Computed values

formula & system & theory & remark & Φ at 12.3 adsorbates per nm² [eV] & mean atoms-in-molecules (Bader) net charge per adsorbate at 12.3 per square nanometre [e] \\
\hline
SiCl on CsCl-type RuSi(110) with mixed Ru/Si termination & 0.97 nm² surface supercell & rev-vdW-DF2 & the surface itself rearranges & 5.43 & 0.24 \\